scalar-relativistic r2SCAN gives an isolated system of one neutral scandium atom and one neutral bismuth atom (spin-polarized (unrestricted), lowest state found) a ⟨S²⟩(R = 2.2 Å) of 0.00 and a ⟨S²⟩(R = 2.4 Å) of 0.00.